hydroxyl-terminated α-Al2O3(0001) at a bridging OH coverage of 15.3 nm⁻², Zr atom (in Cl3Zr; bonded to 3 Cl, and to 3 O of the surface) of the adsorbed product of the step O-H* + ZrCl4 → O-ZrCl3* + HCl, coverage 0.73 per nm² / r2SCAN on r2SCAN+rVV10 geometries (remark: the product may have lower forms) / ground-state q_Bader(Zr) 2.53 e / QTAIM charge of Zr in the presence of the core hole, including the hole's charge 2.51 e / Bader electrons gained by the adsorbate upon core-hole creation (overestimates the charge transfer) 0.43
elementary step CH3CH2CH2C* + * → CH3CH2CHC* + H* on Ni(111) / r2SCAN+rVV10//rev-vdW-DF2 (remark: not checked against measurements) / ΔrE for separately adsorbed species -0.03 eV
clean (0001) surface of cobalt, reaction [C2H3O2]* + HfCl4 → Cl* + [C2H3O2]HfCl3* at a full inhibitor layer of acetic acid (bound by AcOH → C2H3O2* + ½ H2; 6.8 per nm²), 1.47 nm² cell, gas at 10 Pa / transition-state theory on optB88-vdW//r2SCAN+rVV10 (remark: not checked against measurements; from a constrained structure, not a true saddle; the product can fall back, so it assumes a further step that takes 1 s; the top may be a constrained point on the way into the layer; with estimated vibrations) / log₁₀ of the net reaction rate per surface site (s⁻¹) at 150 °C, side reactions ignored 2.0 / log₁₀ of the net reaction rate per surface site (s⁻¹) at 250 °C, side reactions ignored -0.8 / log₁₀ of the net reaction rate per surface site (s⁻¹) at 350 °C, side reactions ignored -2.6
bare AlN(10-10) surface, etch step *NH2 + *NH → *N + NH3(g) (NH3 forming from NH2 and a neighbouring NH; once the site has reacted with 3 HF), 0.93 nm² cell / r2SCAN+rVV10 / N-H separation at the saddle point (bond formed in the reaction) 1.28 Å / r(N-H) at the TS, bond broken 1.57 Å / N-Al interatomic distance at the saddle point, shorter of two bonds the reaction breaks 2.01 Å / r‡(N-Al), longer of two cleaved bonds 2.30 Å / lower bound on the imaginary frequency of the transition state 1292 cm⁻¹
interstitial Pb atom in amorphous hydrogenated silicon carbonitride, a-SiCN:H, containing 39 at.% H, charge +2, mean over cells' lowest sites / DFT (r2SCAN) (remark: this method missed its lab check; the glass is a bond-switching model) / shortest interatomic distance from Pb 2.37 Å
pristine ruthenium (0001) substrate, Br atom (bonded to Ti, and to 3 Ru of the surface; one of 2 alike) of intact adsorbed TiBr4, coverage 0.99 per nm² / r2SCAN on r2SCAN+rVV10 geometries (remark: partly dissociated, with a bond stretched by over 18%) / ground-state q_Bader(Br) -0.42 e / QTAIM charge of Br in the presence of the core hole, including the hole's charge -0.01 e / Bader electrons gained by the adsorbate upon core-hole creation (overestimates the charge transfer) 0.68
glassy Si2N2O, reaction Si-N + HBr → Si-Br + H-N of one molecule with one Si-N bond, at one 1.76 Å bond picked as typical, with the attacked Si bonded to 1 O and 3 N, and the leaving N to 3 Si at angles of 134° and 139° to the bond / rev-vdW-DF2 on r2SCAN+rVV10 geometries (remark: the same calculation in r2SCAN+rVV10 missed its lab check on reaction energies; a learned potential made the glass; the molecule splits at another bond first) / net reaction energy E_rxn (reference: molecule in vacuum and empty glass matrix, negative values favorable) 2.00 eV
single zirconium atom on free-standing graphene with a V6 hexavacancy (one ring) / RPBE on r2SCAN+rVV10 geometries (remark: the same calculation in r2SCAN+rVV10 missed its lab check) / E_sheet + E_free atom − E_sheet+atom at the most stable site 10.35 eV / lowest-energy-site energy with respect to an adatom on the pristine monolayer -8.96 eV
surface-bound CCN on silicon-terminated NbSi2(10-12) / RPBE//rev-vdW-DF2 (remark: the same calculation in rev-vdW-DF2 missed its lab check; the surface itself rearranges) / formation energy (gas-phase references: CH4, NH3, H2) 4.04 eV
4H-polytype SiC, (0001) surface with bilayer steps, remaining dangling bonds terminated by H, reaction C3H8(g) → CH(CH3)2* + H* (dissociative adsorption; CH(CH3)2 goes to the Si atom and H to the C atom) at an atom of a step's edge and a top atom bonded to it (bare C and bare Si), 2.62 nm² cell / r2SCAN+rVV10 / zero-point vibrational energy (ZPVE) correction to the barrier height, measured from the adsorbed state -0.11 eV / ZPE(TS) − ZPE(separated reactants) -0.14 eV / ZPE contribution to the adsorption energy of the precursor state before reaction -0.02 eV / zero-point energy correction to the reaction energy from the separated reactants to the product 0.00 eV
β-Si3N4 (P63/m, #176), missing N atom, on the N site with 3 Si neighbours at a mean 1.73 Å, net spin 0 μB at charge +1 and 1 μB at charge 0 / hybrid DFT (HSE06) (remark: such values missed their lab check) / emission FWHM at 0 K for hole capture in charge state 0 0.54 eV
F at the asymmetric 52.2° grain boundary (3 -4 0)/(2 -11 10) (Σ75) in fcc Cu, lowest arrangement found, 8.34 solute atoms per nm² / PBEsol + Landauer transport (remark: the same calculation in r2SCAN missed its lab check on pure metals' clean boundaries; the solute changed the boundary's structure) / ΔγGB (specific resistance change from the clean GB) 0.933 fΩ m² / ASR (area-specific resistance) 1.13 fΩ m² / mean reflection coefficient for electrons 56.9 % / area-normalized Landauer conductance 0.5042 ×10¹⁵ S/m²
transition state of the gas-phase reaction MoO2Br2 + Si(NH2)4 → MoO(NHSi(NH2)3)(OH)Br2, singlet path; second reactant: a molecular model of an amino group; surface modeled: silicon nitride / ωB97X-V (remark: another of the model's groups binds in the highest saddle, which may lie too low) / imag. freq. (abs. value) 1070 cm⁻¹ / Mo–N bond length (additional bond between the reactants) 2.45 Å / MBO of the extra Mo–N bond between the two reactants 0.35 / net Hirshfeld charge on the first reactant moiety -0.13 e
gas-phase reaction Al(OiPr)3 → Al(OiPr)2 + OiPr / ωB97M-V//PBE0-D3(BJ) (remark: not checked against measurements) / bond dissociation enthalpy (BDE) at 298 K 494.5 kJ/mol / ΔG (298 K, 1 bar) 431 kJ/mol / ΔG (500 K, 1 bar) 385 kJ/mol / ΔG (700 K, 1 bar) 339 kJ/mol
gas-phase reaction BBr3 + H2O → BBr2(OH) + HBr / ωB97M-V//PBE0-D3(BJ) / enthalpy change of the reaction at 298 K -70.8 kJ/mol / ΔG (298 K, 1 bar) -72 kJ/mol / ΔG (500 K, 1 bar) -73 kJ/mol / ΔG (700 K, 1 bar) -75 kJ/mol
the gas-phase ion-pair formation e⁻ + BH3(OH2) → BH2(OH2)⁺ + H⁻ + e⁻ / B2GP-PLYP-D3(BJ)//ωB97X-D3(BJ) (remark: not checked against measurements) / reaction threshold energy from thermochemistry at 0 K 9.34 eV